{"formula": "tetragonal Pt3Ge", "sg": "I4/mcm", "xc": "HSE06", "average DOS within approximately ±0.4 eV of the Fermi level [states/eV per atom]": 0.239}
{"formula": "orthorhombic HfMoGe", "sg": "Pnma", "case": "+1.5% strain applied along the [010] axis", "xc": "r2SCAN+D3(BJ)", "average DOS within approximately ±0.4 eV of the Fermi level [states/eV per atom]": 0.407, "elastic strain energy [meV per atom]": 1.661, "uniaxial tensile stress (negative in compression) [GPa]": 2.182}
{"formula": "YLu3Zn2In2", "sg": "P-4m2", "xc": "PBEsol", "average DOS within approximately ±0.4 eV of the Fermi level [states/eV per atom]": 0.641, "G_VRH [GPa]": 35.23, "Young's modulus E in the Hill approximation [GPa]": 90.64, "highest Gamma-point phonon wavenumber of the calculated cell [1/cm]": 179.2, "enthalpy of mixing ΔH_mix from the Fm-3m end members Y2ZnIn and Lu2ZnIn [meV per atom]": 1.325, "Poisson's ratio (Voigt–Reuss–Hill average)": 0.286}
{"formula": "orthorhombic Rh3Pd3Zn3InGa2", "sg": "Cmm2", "case": "under an applied pressure of 8 GPa", "xc": "LDA", "average DOS within approximately ±0.4 eV of the Fermi level [states/eV per atom]": 0.341}
{"formula": "orthorhombic SrMgAuSi2", "sg": "F222", "xc": "r2SCAN+SOC", "average DOS within approximately ±0.4 eV of the Fermi level [states/eV per atom]": 0.225}
{"formula": "hexagonal W2RuAl3", "sg": "P6_3/mmc", "xc": "r2SCAN", "average DOS within approximately ±0.4 eV of the Fermi level [states/eV per atom]": 0.454}
{"formula": "tetragonal FeIr3", "sg": "P4/mmm", "case": "(110) in-plane biaxial strain of +2.4%", "xc": "PBEsol", "average DOS within approximately ±0.4 eV of the Fermi level [states/eV per atom]": 1.116, "highest Gamma-point phonon wavenumber of the calculated cell [1/cm]": 215.7, "largest local spin magnetic moment μ_spin [μ_B]": 2.522, "elastic strain energy [meV per atom]": 31.08, "average of the two in-plane principal stresses (tension taken as positive) [GPa]": 14.68}
{"formula": "trigonal Ge4Te7Se", "sg": "P3m1", "xc": "PBEsol", "average DOS within approximately ±0.4 eV of the Fermi level [states/eV per atom]": 0.566, "highest Gamma-point phonon wavenumber of the calculated cell [1/cm]": 173.8}